DFT results

| Crystal | Space group | experimental value | Functional | Result |
|---|---|---|---|---|
| ordered ZnS0.5Te0.5 | R3m | - | PBEsol on HSE06 bands + SOC | mobility of holes parallel to the basal plane at T = 300 K 255.3 cm2/V·s; c-axis hole mobility at 300 K 38.83 cm2/V·s; hole mobility along the stress direction at 300 K 38.83 cm2/V·s; average hole mobility perpendicular to the stress at 300 K 255.3 cm2/V·s |
| ordered Ga0.5Al0.5N | P3m1 | Ga0.5Al0.5N (alloy, wurtzite, P63mc): hole mobility 2.7 cm²/(V s) (film, 2.2e+17 carriers per cm³, p-type, Mg-doped, on AlN/sapphire template) | PBEsol on HSE06 bands + SOC | mobility of holes parallel to the basal plane at T = 300 K 50.28 cm2/V·s; c-axis hole mobility at 300 K 20.60 cm2/V·s; mean in-plane hole mobility at 300 K (plane of strain) 50.28 cm2/V·s; 300 K hole mobility in the direction normal to the strained plane 20.60 cm2/V·s |
| YSeH | P-6m2 | - | PBEsol on HSE06 bands + SOC | mobility of holes parallel to the basal plane at T = 300 K 561.9 cm2/V·s; c-axis hole mobility at 300 K 159.4 cm2/V·s; hole mobility along the stress direction at 300 K 561.9 cm2/V·s; average hole mobility perpendicular to the stress at 300 K 360.6 cm2/V·s |
| ordered In0.5Al0.5P0.5As0.5 | P3m1 | - | PBEsol on HSE06 bands + SOC | mobility of holes parallel to the basal plane at T = 300 K 228.8 cm2/V·s; c-axis hole mobility at 300 K 105.3 cm2/V·s; mean in-plane hole mobility at 300 K (plane of strain) 228.8 cm2/V·s; 300 K hole mobility in the direction normal to the strained plane 105.3 cm2/V·s |